Simulation summary

According to r2SCAN+U, SrLaCoMnO6 in #8 has a mean atoms-in-molecules (AIM) charge on Sr of 1.62 e, a mean atoms-in-molecules (AIM) charge on La of 2.17 e, a mean atoms-in-molecules (AIM) charge on Co of 1.75 e, a mean atoms-in-molecules (AIM) charge on Mn of 1.99 e and a mean atoms-in-molecules (AIM) charge on O of -1.25 e. At the r2SCAN level, AlSnSbO6 in P-31c shows a mean atoms-in-molecules (AIM) charge on Al of 2.59 e, a mean atoms-in-molecules (AIM) charge on Sn of 2.65 e, a mean atoms-in-molecules (AIM) charge on Sb of 3.10 e and a mean atoms-in-molecules (AIM) charge on O of -1.39 e.